{"compound": "BaZnTe2O7", "space_group": "Ama2", "system": "-3% biaxial strain in the (001) plane, other dimensions held", "method": "PBEsol", "lowest ω_opt(Γ) (< 0 if imaginary) [cm^-1]": 36.66}
{"compound": "CrMo2Ru6Si3", "space_group": "Immm, orthorhombic", "method": "PBEsol", "lowest ω_opt(Γ) (< 0 if imaginary) [cm^-1]": -45.42}
{"compound": "Ca2Bi2O7", "space_group": "C2/m, monoclinic", "method": "PBEsol", "lowest ω_opt(Γ) (< 0 if imaginary) [cm^-1]": -84.62}
{"compound": "ZrZnAg", "space_group": "P4/nmm, tetragonal", "method": "HSE06", "lowest ω_opt(Γ) (< 0 if imaginary) [cm^-1]": 82.45}
{"compound": "WGe2", "space_group": "I4/mmm, tetragonal", "system": "-2% (001) biaxial strain", "method": "r2SCAN", "lowest ω_opt(Γ) (< 0 if imaginary) [cm^-1]": 185.5}
{"compound": "ScAgIn2", "space_group": "Fm-3m, cubic", "method": "SevenNet-l3i5 (machine-learned potential)", "lowest ω_opt(Γ) (< 0 if imaginary) [cm^-1]": 69.12}
{"compound": "MgLa2Ga3", "space_group": "P4/mmm", "method": "PBEsol", "lowest ω_opt(Γ) (< 0 if imaginary) [cm^-1]": 61.02}
{"compound": "CdBi3N", "space_group": "Pm-3m, cubic", "method": "AM05", "lowest ω_opt(Γ) (< 0 if imaginary) [cm^-1]": -120.5}
{"compound": "Ba2N", "space_group": "P4/nmm, tetragonal", "system": "in the Ba2O lattice", "method": "PBEsol", "lowest ω_opt(Γ) (< 0 if imaginary) [cm^-1]": 24.25}
{"compound": "Sr2ZrPbO6", "space_group": "Pm, monoclinic", "method": "SevenNet-0 (machine-learned potential)", "lowest ω_opt(Γ) (< 0 if imaginary) [cm^-1]": 56.33}
{"compound": "Rb4KH5", "space_group": "R-3m", "method": "PBEsol", "lowest ω_opt(Γ) (< 0 if imaginary) [cm^-1]": 33.88, "ε∞ (isotropic average)": 2.943, "directionally averaged long-wavelength refractive index": 1.716, "birefringence (ne − no)": 0.001}
{"compound": "chalcopyrite MgGeP2", "system": "at 1.5 gigapascals", "method": "Hartree-Fock+SOC", "lowest ω_opt(Γ) (< 0 if imaginary) [cm^-1]": 145.3}
{"compound": "Cd2Zn3Se3TeS", "space_group": "Cm, monoclinic", "method": "PET-OMat-S (machine-learned potential)", "lowest ω_opt(Γ) (< 0 if imaginary) [cm^-1]": 37.72}
{"compound": "InAl3P3Sb", "space_group": "P3m1, trigonal", "method": "r2SCAN", "lowest ω_opt(Γ) (< 0 if imaginary) [cm^-1]": 50.98}
{"compound": "HfPtSe3Te", "space_group": "P3m1, trigonal", "system": "-0.75% (0001) biaxial strain", "method": "r2SCAN+D3(BJ)", "lowest ω_opt(Γ) (< 0 if imaginary) [cm^-1]": 21.16}
{"compound": "InAl2NAs2", "space_group": "P3m1, trigonal", "method": "PET-OMAD-S (machine-learned potential)", "lowest ω_opt(Γ) (< 0 if imaginary) [cm^-1]": 46.08}